{"formula": "amorphous SiO2 with 4.1 OH per nm²", "case": "MoCl5 adsorbed on a full inhibitor layer of benzotriazole (bound by benzotriazole + OH* → C6H4N3* + H2O; 2.1 per nm²), less one molecule per cell,, 1.45 nm² cell, gas at 10 Pa", "xc": "transition-state theory on optB88-vdW//r²SCAN+rVV10", "remark": "not checked against measurements; one patch of a glass that a learned potential made; the reference layer relaxed to a lower form; the slab has a lower form; with estimated vibrations", "log₁₀ of the equilibrium fractional surface coverage of the undissociated molecule at 400 °C, reactions excluded": -5.7}